Calculated properties

[transition-state theory on ωB97M-V//r2SCAN+rVV10] amorphous SiO2 surface bearing 4.1 OH groups per nm², reaction SiMe(NMe2)3 → SiC7H21N3(H)* (in which the surface's O-H bond parts, with what it took from the surface in brackets; SiMe(NMe2)3 = tris(dimethylamino)(methyl)silane), 1.45 nm² cell, gas at 10 Pa (remark: r2SCAN+rVV10 missed its lab check on sticking probabilities; one patch of a glass that a learned potential made; the adsorbed and transition states count from slightly different forms of the surface; the reference surface relaxed to a lower form; the slab has a lower form): Arrhenius activation energy of the reaction from the adsorbed state at 250 °C = 0.26 eV, decadic logarithm of the rate coefficient in s⁻¹ for reaction out of the adsorbed state at 250 °C = 11.6, log10(forward TOF / s⁻¹) at 250 °C, without the back reaction = 4.2